Calculated properties

At the r2SCAN level, tetragonal La₂AgSn₂ (P4/mbm) shows a number of electrons in occupied 5s states per Sn atom of 1.4, a mean energy of the filled tin 5s states measured from the Fermi level of -7.27 eV, a number of electrons in occupied 5p states per Sn atom of 2.9 and a mean energy of the filled tin 5p states measured from the Fermi level of -2.02 eV.

According to r2SCAN, tetragonal HfNi₅As (P4/mmm) has a NN Ni–As separation of 2.34 Å, a NN Hf–Ni separation of 2.62 Å and a Ni–Ni nearest-neighbor distance of 2.62 Å.

At the r2SCAN level, tetragonal FeCo₂Ni₉ (P4/mmm) shows a formation energy per atom of 0.0 eV per atom.

According to r2SCAN, trigonal La₂Ga₆Al (P-3m1) has a L* of 84, a CIE 1976 a* coordinate of -1, a b* (CIELAB color) of 1 and a CIELAB chroma of 2.

At the r2SCAN level, monoclinic Bi₂MgRuO₆ (P2₁/c) shows an effective mass of holes at 23° to the bc-plane normal of 6.0 m_0, a b-axis hole mass m_h,b of 17 m_0 and an effective mass of holes in a direction inclined at 3° to [10−1] of 26 m_0.

According to r2SCAN+rVV10, cubic ordered Ga₀.₈₇₅Al₀.₁₂₅Sb (F-43m) has an electric field gradient V_zz at Al of 0.00 ×10²¹ V/m².

At the r2SCAN+U level, monoclinic TiNbO₄ (P2₁/c) shows a hole effective mass m_h* at 2° from [001] of 4.0 m_0 and a b-axis hole mass m_h,b of 4.1 m_0.

According to r2SCAN+rVV10, hexagonal CsLuS₂ (P6₃/mmc) has a band gap pressure coefficient of -46.8 meV/GPa, a calculated dE_g/d ln V of 2.33 eV and a bulk modulus B of 49.9 GPa.

At the r2SCAN level, tetragonal Fe₂NiAl (P4/mmm) shows a wavelength at the reflectance minimum of 550 nm and a R_min at the reflectivity dip of 52 %.

According to HSE06, orthorhombic Co₃V₂O₈ (cobalt orthovanadate) (Cmc2₁) has a calculated VBM–CBM gap of 3.3 eV.

At the r2SCAN level, tetragonal Ca₅In₄Ge (P4/mmm) shows a number of electrons in occupied 4p states per Ge atom of 3.6 and a mean energy of the filled germanium 4p states measured from the Fermi level of -1.89 eV.

At the r2SCAN+rVV10 level, tetragonal NaCe₅Te₈ (I-4) shows an unsigned on-site spin magnetic moment (Ce, w/ SOC) of 1.03 Bohr magnetons and a total spin moment (SOC included) of 0.99 μB per formula unit.

At the HSE06 level, monoclinic NaGa₂VO₆ (C2/c) shows a calculated VBM–CBM gap of 4.4 eV.

At the r2SCAN+rVV10 level, Mg2In2Bi (P-1) shows a formation energy per atom of -0.1 eV per atom.

At the r2SCAN shifted to the HSE06 gap level, tetragonal SrCaLaBiO₆ (P-4n2) shows a refractive index n (λ → ∞) of 1.99, a high-frequency dielectric constant of 3.98, a 589 nm refractive index of 2.04, an optical birefringence (λ → ∞) of 0.059, a birefringence at a wavelength of 589 nm of 0.061 and an Abbe number (ν_d) of 28.

At the r2SCAN level, Zr2Fe2In (Cmmm) shows a N(E_F) of 0.58 per eV per atom.

At the r2SCAN level, La2Fe2S5 (Cmc21) shows an average net Bader charge per La atom of 1.92 e, an average net Bader charge per Fe atom of 1.03 e and an average net Bader charge per S atom of -1.18 e.

At the r2SCAN+U shifted to the HSE06 gap level, NiCoP2O7 (C2) shows a refractive index n (λ → ∞) of 1.73, a high-frequency dielectric constant of 3.00, a 589 nm refractive index of 1.75, an optical birefringence (λ → ∞) of 0.025, a birefringence at a wavelength of 589 nm of 0.026 and an Abbe number (ν_d) of 58.

According to r2SCAN+U, rhombohedral Cu₃MgFe₂O₈ (R-3m) has a magnetization of 0.41 T and an electron spin polarisation at ε_F of 100 %.

At the r2SCAN shifted to the HSE06 gap level, monoclinic Sr₂OClF (C2/m) shows a n(589 nm) at 19° from c of 1.64, a b-axis refractive index at 589 nm of 1.67 and a refractive index n at 58° from [100] (λ = 589 nm) of 1.69.

According to r2SCAN, monoclinic La₃Co₂Cu₄ (C2/m) has an average volume per atom of 20 Å³/atom.

At the r2SCAN+rVV10 level, hexagonal WMo₂Te₄Se₂ (P-6m2) shows a number of electrons in occupied 5p states per Te atom of 4.1, a centroid of the occupied Te 5p PDOS (E_VBM = 0) of -3.04 eV, a number of electrons in occupied 4p states per Se atom of 4.3 and a centroid of the occupied Se 4p PDOS (E_VBM = 0) of -3.86 eV.

According to r2SCAN, monoclinic PaNpPu₂S₄ (P2/m) has a formation energy per atom of -2.0 eV per atom.

According to r2SCAN, tetragonal BaAg₂In₆ (P4/mmm) has a ρλ along the worst axis of 33.1 ×10⁻¹⁶ Ω m².

At the r2SCAN level, orthorhombic LaInGaSn (Pmmm) shows a Fermi-level DOS projected onto Sn 5s orbitals (per eV per Sn atom) of 0.058 and a Fermi-level DOS projected onto Sn 5p orbitals (per eV per Sn atom) of 0.35.

At the r2SCAN+U level, orthorhombic CsSr₂UO₅ (Immm) shows a modulus of the strontium nuclear quadrupole coupling e²Qq/h of 46.7 MHz and a frequency of the uppermost Sr NQR line of 7.79 MHz.

According to r2SCAN, cubic ordered YSe₀.₇₅S₀.₂₅ (Pm-3m) has a second-order elastic constant C11 of 216 GPa, a second-order elastic constant C12 of 23.5 GPa and a second-order elastic constant C44 of 18.8 GPa.

According to r2SCAN, hexagonal Ca₂AgZn₂P₃ (P6₃/mmc) has an absorptive part of the interband relative permittivity at 0.5 eV of 0.09, an absorptive part of the interband relative permittivity at 0.75 eV of 0.07, an absorptive part of the interband relative permittivity at 1 eV of 0.11, an absorptive part of the interband relative permittivity at 1.25 eV of 0.27, an absorptive part of the interband relative permittivity at 1.5 eV of 1.3 and an absorptive part of the interband relative permittivity at 2 eV of 2.2.

At the r2SCAN level, orthorhombic Sc₄SnSbN (Cmcm) shows a Fermi-level DOS projected onto Sc 3d orbitals (per eV per Sc atom) of 0.71, a Fermi-level DOS projected onto Sn 5s orbitals (per eV per Sn atom) of 0.006, a Fermi-level DOS projected onto Sn 5p orbitals (per eV per Sn atom) of 0.11, a Fermi-level DOS projected onto Sb 5s orbitals (per eV per Sb atom) of 0.006, a Fermi-level DOS projected onto Sb 5p orbitals (per eV per Sb atom) of 0.064 and a Fermi-level DOS projected onto N 2p orbitals (per eV per N atom) of 0.031.

At the r2SCAN level, triclinic Tl₂MnGaO₆ (P1) shows a number of electrons in occupied 4s states per Ga atom of 0.5, a centroid of the occupied Ga 4s PDOS (E_VBM = 0) of -7.04 eV, a number of electrons in occupied 4p states per Ga atom of 0.7, a centroid of the occupied Ga 4p PDOS (E_VBM = 0) of -5.18 eV, a number of electrons in occupied 2p states per O atom of 4.9 and a centroid of the occupied O 2p PDOS (E_VBM = 0) of -3.66 eV.

According to r2SCAN, monoclinic Ag₂PoS₃ (Cc) has an energy above the ground-state hull of 0.0 meV per atom, a cohesive energy of 2.89 eV per atom, a ρ of 6.28 g/cm^3 and a heat of formation with spin-orbit effects included of -0.041 eV per atom.

According to r2SCAN+U, monoclinic MnH₂P₄O₁₂ (P2₁/c) has a magnetic moment of 0.0 μB/atom.